First-principles data

When the Ni(C₁₀H₁₂N₂O₈)(H₂O)²⁻ ion in water solution (octahedral, triplet, ligand bound by 2 amine N and 3 carboxyl O; ligand, in any protonation state: ethylenediaminetetraacetate) is calculated with B3LYP-D4/C-PCM with 12 explicit outer waters (remark: a species may have a lower form), the mean length of the Ni–O bonds to the ligand's carboxyl donors is 2.071 angstrom, the avg. d(Ni–N_amine) is 2.142 angstrom, the average Ni–OH₂ bond length is 2.062 angstrom, the number of H-bonds donated by the solute to the outer waters is 1 and the number of solute–outer water hydrogen bonds with the solute as acceptor is 10. We ran CCSD(T)//ωB97X-D3(BJ) on the gas-phase dissociative ionization e⁻ + ZrEtCl3 → ZrCl3 + C2H5⁺ + 2 e⁻ (remark: not checked against measurements) and found that its 0 K thermochemical threshold energy is 10.94 eV. We ran LAK on r²SCAN geometries on an O atom (bonded to 1 Ga and 2 Zn; 2.56 Å from the defect) at an O vacancy (charge 0; the missing O was bonded to 1 In, 1 Ga and 2 Zn; nearest metals Ga at 1.8 Å, In at 2.3 Å, Zn at 2.5 Å, Zn at 2.5 Å and Zn at 3.2 Å) in amorphous-phase InGaZnO₄ (remark: such values missed their lab check; a learned potential made the glass) and found that its C_Q(¹⁷O) is 4.17 MHz. We ran optB88-vdW on rev-vdW-DF2 geometries on an ordered monolayer of the carboxylic acid C19H38O2 (R-COOH → RCOO* + ½ H2, R = octadecyl) on pristine W(110) (4.72 molecules/nm², 1 per cell) (remark: not checked against measurements; noisy by about 0.05 eV) and found that its work function of the surface without the monolayer is 5.07 eV.